Ba4Cu5Ag (Amm2)
functional: r2SCAN meta-GGA
shear modulus: 12 GPa
Young's modulus: 29 GPa

Ru15WTi16 (331) surface (#225)
functional: r2SCAN meta-GGA
surface energy: 3.05 J/m2

Zn3N2 (#164)
functional: r2SCAN meta-GGA
share of the equilibrium shape on its main form of face: 64 %
elongation of the equilibrium shape: 1

Ag2Ba3O5 (#63)
functional: r2SCAN meta-GGA
free energy of adsorbed OH: 1.63 eV
overpotential of oxygen evolution: 0.47 V
free energy of the step from OH to O: 1.36 eV
distance from 1.6 eV of the free energy of the step from OH to O: 0.24 eV

ReV2 (10-13) surface (#164)
functional: r2SCAN meta-GGA
surface energy: 3.63 J/m2

CaSiP2 (#92)
functional: r2SCAN meta-GGA
magnetic moment: 0.00 μB/atom

Mg4W3O14 (#15)
functional: r2SCAN+U
formation energy: -2.43 eV/atom

Hg9Rh12Ru3Pr4B8 (#65)
functional: r2SCAN meta-GGA
formation energy: -0.48 eV/atom

Sr4HfIr2TaO12 (P-1), (11-2) surface
functional: r2SCAN meta-GGA
surface energy: 1.48 J/m2

Al14Th6Y2KTe2 (#187)
functional: r2SCAN meta-GGA
volume: 25.3 Å³/atom

SnZn15P8N24 (#1)
functional: r2SCANh
formation energy: -0.49 eV/atom

Cu2SrSi (#194)
functional: r2SCAN meta-GGA
mean energy of a set of vacancies: 0.98 eV

ScZrTi6N8 (Fm-3m)
functional: r2SCAN meta-GGA
bulk modulus: 276 GPa

PdTa2Te4 (0001) surface (#164), slab: large
functional: RPBE
adsorption energy of OOH by RPBE: 4.71 eV

NdThGeTaO8 (C2)
functional: r2SCAN meta-GGA
volume: 13.1 Å³/atom

Ti3Pt2C2 (R-3m)
functional: r2SCAN meta-GGA
volume: 12.6 Å³/atom

NiTiF8 (C2/m)
functional: r2SCAN+rVV10
shear modulus: 27 GPa
Young's modulus: 66 GPa

CdIn4As4Te (P-3m1), (0001) surface
functional: r2SCAN+rVV10
surface energy: 0.27 J/m2

Ni2ThY2 (#58)
functional: r2SCAN meta-GGA
largest atomic moment: 0.11 μB
magnetisation: 0.08 T
size of the spin polarisation at Fermi level: 25 %
lead of parallel spins over the best other order: 17 meV per magnetic atom

SnHf2K2O7 (#62)
functional: r2SCAN meta-GGA
shear modulus: 48 GPa
Young's modulus: 123 GPa

MoVTiN3 (#11), point defect H_i
functional: r2SCAN meta-GGA
binding energy of one added H atom: -1.33 eV
volume that one added H atom takes up: 2.6 Å³
change of the cell's net moment with one H atom added: 0.00 μB

GaLuF6 (#148)
functional: r2SCAN meta-GGA
density: 5.15 g/cm³
energy above competing phases: 27 meV/atom
cohesive energy: 5.18 eV/atom

Cs3MgCl5 (I4/mcm)
functional: r2SCAN+U, scaled to measurement
energy of Mn²⁺'s emission from r2SCAN+U: 2.33 eV

Fe7ZnO12 (#2)
functional: r2SCAN+U
formation energy: -1.62 eV/atom

MgTiPt2 (Pmmn), (102) surface
functional: r2SCAN meta-GGA
work function: 4.07 eV

FeSi (#12)
functional: r2SCAN meta-GGA
formation energy: -0.16 eV/atom
observed: FeSi (P213): formation enthalpy -76.9 kJ/mol (298 K)

Pd2Li2B (#127)
functional: r2SCAN meta-GGA
volume: 13.4 Å³/atom

NiZnP2S6 (#5)
functional: r2SCAN+rVV10
volume: 19.2 Å³/atom

Ho2SeS2 (C2/c)
functional: HSE06 hybrid DFT
remark: 4f levels left out
calculated least direct gap: 3.36 eV
calculated band gap with spin-orbit coupling: 3.01 eV

CeNiZn (P-62m)
functional: r2SCAN meta-GGA
largest atomic moment: 0.37 μB
magnetisation: 0.09 T
size of the spin polarisation at Fermi level: 20 %
lead of parallel spins over the best other order: 4 meV per magnetic atom

Al4In4NiZnF30 (#2)
functional: r2SCAN+rVV10
density: 4.48 g/cm³
energy above competing phases: 9 meV/atom
cohesive energy: 4.58 eV/atom

ordered InTe0.25Se0.75 (#160)
functional: r2SCAN+rVV10
binding energy of a hydrogen-like donor: 16.4 meV
orbital radius of a hydrogen-like donor: 44.0 Å
static permittivity that screens a point charge: 9.9